Task: estimate the HSE06 hybrid DFT result for Na3Ag3SbAs (R3m, #160).
Answer: maximum phonon frequency at Γ (simulation cell) 237.5 cm^-1 and excess enthalpy over a mechanical mixture of R-3m Na3Ag3Sb2 and R-3m Na3Ag3As2 3.070 meV atom⁻¹